Calculations on Pd_Ge in diamond-cubic Ge (space group Fd-3m) (net magnetization 1 μB (q = -1), 0 μB (q = -2)) with HSE06 (remark: the spin is unsure; the carrier changes its orbital on the way; from an extrapolated curve; such barriers missed their lab check, and real ones can be far lower) yield a classical barrier for hole capture at charge state -2 (configuration-coordinate diagram) of 0.48 eV.
With ωB97M-V/C-PCM//B3LYP-D4, we obtain for Si–Ge oxidation by H2O2(aq) in SiGe modeled as the Si(OH)3-Ge(GeH3)3 cluster (extra explicit H2O: 3, etchant: 1 mol/L, reaction type: multistep oxidation) (remark: this method missed its lab check; in ωB97M-V/SMD it lies below a neighboring minimum, so is no barrier from that side) a Gibbs free energy of the first transition state (Si-O bond formation and H transfer) relative to the separated reactants at 25 °C of 74.9 kJ/mol.
Calculations on a single Ga adatom on bare θ-TaN(0001), ending in Ta with rev-vdW-DF2 yield a shortest distance to an Ta atom at the transition state of the lowest-barrier hop of 2.65 angstrom, an elevation above the unadsorbed surface's outermost atom at the activated state of the easiest hop of 2.16 angstrom, a q_Bader at the saddle point of the easiest hop of -0.14 e and a size of the adatom's Hirshfeld spin moment at the activated state of the easiest hop of 0.00 Bohr magnetons.
Calculations on a surface O atom (bonded to 3 Zr, and to Zr of the adsorbate; 0.9 Å below the adsorbate-free surface's top heavy atom) beside the adsorbed product of the step O-Zr(C5H5)(NMe2)2* → O-Zr(C5H5)(NMeCH2)* + HNMe2 (earlier: ZrCp(NMe2)3 binds at O-H and loses NMe2 as HNMe2) on ZrO2(-111) (monoclinic, hydroxylated, bridging OH at 4.5 nm⁻²) (surface concentration Γ = 0.75 nm⁻²) with HSE06 ΔSCF on r2SCAN+rVV10 geometries (remark: its lab check passed, but had no case like this; the product may have lower forms) yield an O 1s core ionization energy (relative to the vacuum level of the surface with no adsorbate, calibrated using one experimental peak) of 534.70 eV and an O 1s chemical shift referenced to the substrate's own O 1s line of 0.06 eV.
Calculations on CoCp2 adsorbed on hydroxylated wurtzite ZnO(0001), with 5.6 bridging OH per nm² (coverage 0.92 per nm², reacted: split into CoC5H5 (on O) and C5H5 (on Zn), 5 Co-C bonds opened) with r2SCAN+rVV10 (remark: not checked against measurements; the slab has an unscreened polarization field; other products may be lower) yield a reactive adsorption energy relative to the gas-phase molecule (negative = exothermic) of -1.73 eV.
With ωB97M-V/SMD//B3LYP-D4 with no outer waters, we obtain for [Fe(C2H3N3)2(OH)(H2O)3]2+ (solvent: water) (octahedral, sextet, ligand bound by 2 ring N, protonated at ring N ×2; ligand, in any protonation state: 1,2,4-triazole) an IAO-derived charge on the iron atom of 1.88 e, a mean intrinsic atomic orbital charge per 1,2,4-triazole ligand of 0.20 e, an intrinsic atomic orbital (IAO) charge of the hydroxo ligand of -0.56 e, an average net charge per water ligand from IAO population analysis of 0.10 e, an IAO charge on the most positive H of 0.443 e and an integrated spin density on Fe of 4.29.
With B3LYP-D4/C-PCM, we obtain for the second saddle point along the reaction coordinate for Ge–Si cleavage by OH⁻ in water (SiGe modeled as a GeH2(SiH3)-SiH3 cluster) (6 further explicit waters, etchant at 1 mol/L, direct path with no adduct; at this point: H transfer) a d(Ge–Si) for the bond to the leaving group of 4.191 angstrom and an imag. freq. (abs. value) of 1300 1/cm.
Calculations on the aqueous species Ge(H3SiO4)(H2O)3⁺ (seesaw, singlet, ligand bound by 1 O, protonated at O ×3; ligand, in any protonation state: silicate) with B3LYP-D4/C-PCM with no outer waters yield a max. harmonic vib. freq. of 3829 1/cm.
With DD-PBE0 on HSE06 geometries, we obtain for the N_O–Ca_Al pair in alpha-Al2O3 (space group R-3c) (charge +1, spin 1/2, about C1 symmetry, nucleus: Al with 6 O at 1.80 to 2.03 Å, 3.47 Å from the atom with the most spin) (remark: this charge is never the stable one) a ²⁷Al C_Q of -4.71 MHz and a net unpaired spin inside the atomic Voronoi polyhedron of 0.001 electrons.
With PBE0-D3(BJ)//ωB97X-D3(BJ), we obtain for the vapor-phase ligand redistribution ZrF4 + Al(N(CH3)2)3 → Zr(N(CH3)2)F3 + Al(N(CH3)2)2F (remark: not checked against measurements) a reaction enthalpy ΔH_r (298 K) of -4.7 kJ/mol.
Calculations on vacancy-mediated Si diffusion in cubic ZrC (space group Fm-3m) (substitutional on the C site, paired with V_C) with r²SCAN (remark: this method missed its lab check) yield a diffusion activation energy at constant vacancy concentration of 2.53 eV.
With r²SCAN, we obtain for an O atom (bonded to 2 In and 2 Zn; 2.98 Å from the defect) at an O vacancy holding two H (charge 0; as two H on metals; the missing O was bonded to 4 Zn; nearest metals Zn at 1.9 Å, Zn at 1.9 Å, Zn at 2.3 Å, Zn at 2.4 Å and Zn at 3.1 Å) in amorphous ternary oxide containing indium and zinc in a mole ratio of 1 to 5 (remark: such values missed their lab check; a learned potential made the glass) a ¹⁷O C_Q of 2.97 MHz and an EFG asymmetry parameter η of 0.58.